## lanthanum yttrium oxide (Ibca), holes
r2SCAN + SOC results
remark: The holes are so heavy that they may hop rather than move in bands, which the calculation assumes
Seebeck coefficient at 900 K (doping 1e+18 per cm³): 847 μV/K
Seebeck coefficient at 900 K (doping 1e+19 per cm³): 648 μV/K
Seebeck coefficient at 900 K (doping 1e+20 per cm³): 450 μV/K
Seebeck coefficient at 900 K (doping 1e+21 per cm³): 254 μV/K

## Y3Mg2Sb3O14 (R-3m), electrons
HSE06 + SOC results
Seebeck coefficient at 900 K (doping 1e+18 per cm³): -521 μV/K
Seebeck coefficient at 900 K (doping 1e+19 per cm³): -325 μV/K
Seebeck coefficient at 900 K (doping 1e+20 per cm³): -146 μV/K